Simulation summary

| Compound | Case | Functional | Remark | Result |
|---|---|---|---|---|
| MoCp(CO) adsorbed on Mo(321) | - | rev-vdW-DF2 | - | net Bader charge on the adsorbate -1.24 e; work function change on adsorption (one adsorbate per 1.11 nm²) -0.35 eV; highest harmonic wavenumber of the adsorbate 3151 cm-1 |
| AlI4/θ-CuAl2(001) (Al-terminated) | - | rev-vdW-DF2 | an adsorbate has partly split; some starts fell apart, so it may be short-lived | net Bader charge on the adsorbate -1.98 e; work function change on adsorption (one adsorbate per 1.46 nm²) 0.51 eV; highest harmonic wavenumber of the adsorbate 274 cm-1 |
| B(OMe)3 adsorbed on α-cristobalite SiO2(101) with 4.9 single silanols per nm² | 0.61 intact molecules per nm² | r²SCAN+rVV10 | - | net Bader charge on the adsorbate 0.05 e; vacuum level shift on adsorption -0.55 eV |
| Mg(EtCp)2 adsorbed on bare Cu(111) | coverage 0.67 per nm², intact | r²SCAN+rVV10 | at best metastable, as a reacted form is lower in r2SCAN+rVV10 | net Bader charge on the adsorbate 0.06 e; work function change on adsorption -0.97 eV |